DFT results

## RhGe2 in Cmcm
r2SCAN results
energy of formation: -0.06 eV per atom

## Zr5As4 in P63/mcm
r2SCAN results
energy of formation: -1.12 eV per atom

## rhombohedral RbBiS₂ in R-3m
HSE06+D3 results
energy of formation: -0.91 eV per atom

## monoclinic K₃NaZr₂Te₆ in C2/m
r2SCAN+rVV10 results
energy of formation: -1.21 eV per atom

## tetragonal SmRuGe in P4/nmm
r2SCAN results
energy of formation: -0.75 eV per atom

## Mn2TiN3 in P-3m1
r2SCAN results
energy of formation: -0.99 eV per atom

## tetragonal Cu₃FeS₄ in I-42m
r2SCAN+rVV10 results
energy of formation: -0.40 eV per atom

## rhombohedral CeYSb₂ in R-3m
r2SCAN results
energy of formation: -1.41 eV per atom